formula  functional  result
Ti(C2H5)Br3* → TiBr3* + C2H5* on the Al-terminated γ-TiAl (110) surface  rev-vdW-DF2  breaking Ti-C bond distance at the TS 3.95 Å; transition-state imaginary-mode wavenumber with immobile slab atoms, sign dropped 92 cm-1; net QTAIM charge on the adsorbate in the transition state -1.69 e; ZPE correction to E_a,fwd -0.04 eV
the reaction Ti(CH2)(CH3)* → Ti(CH3)* + CH2* on Si-terminated C49-TiSi2(021) (axes a < c < b)  rev-vdW-DF2  breaking Ti-C bond distance at the TS 2.68 Å; transition-state imaginary-mode wavenumber with immobile slab atoms, sign dropped 192 cm-1; net QTAIM charge on the adsorbate in the transition state -0.24 e; ZPE correction to E_a,fwd 0.00 eV
reaction TiCp(NH)* → Ti(NH)* + (Cp)* on N/Ti-terminated TiN(100)  rev-vdW-DF2  breaking Ti-C bond distance at the TS 3.10 Å; transition-state imaginary-mode wavenumber with immobile slab atoms, sign dropped 106 cm-1; net QTAIM charge on the adsorbate in the transition state -0.42 e; ZPE correction to E_a,fwd -0.10 eV
reaction Ti(cyclo[CCHCHCHCH])Cl3* → TiCl3* + cyclo[CCHCHCHCH]* on Si-terminated TiSi(210) (axes b < c < a)  rev-vdW-DF2  breaking Ti-C bond distance at the TS 3.80 Å; transition-state imaginary-mode wavenumber with immobile slab atoms, sign dropped 45 cm-1; net QTAIM charge on the adsorbate in the transition state -1.70 e; ZPE correction to E_a,fwd 0.00 eV
the reaction Ti(CH3CH(CH2)CH3)Cl3* + H* → TiCl3* + CH3CH(CH3)CH3* on Al-terminated Al3Ti(110)  rev-vdW-DF2  breaking Ti-C bond distance at the TS 2.31 Å; transition-state C–H distance for the bond being formed 1.58 Å; transition-state imaginary-mode wavenumber with immobile slab atoms, sign dropped 784 cm-1; net QTAIM charge on the adsorbate in the transition state -1.65 e; ZPE correction to E_a,fwd -0.01 eV